Calculated properties

Task: estimate the r²SCAN result for tetragonal Au14ZnIn [P4/mmm, #123].
Answer: absorptive part ε2 of the interband dielectric function averaged from 800 to 2500 nm 19

Q: What does r²SCAN give for orthorhombic Sc2Ge [Pnma, #62]?
A: The absorptive part ε2 of the interband dielectric function averaged from 800 to 2500 nm is 29.

Task: estimate the r2SCAN+rVV10 result for monoclinic SrPtAuBi2 [P21/m, #11].
Answer: absorptive part ε2 of the interband dielectric function averaged from 800 to 2500 nm 33

Q: What does r²SCAN give for tetragonal Ti2Ni2Pd2InAl [P-4m2, #115]?
A: The absorptive part ε2 of the interband dielectric function averaged from 800 to 2500 nm is 30.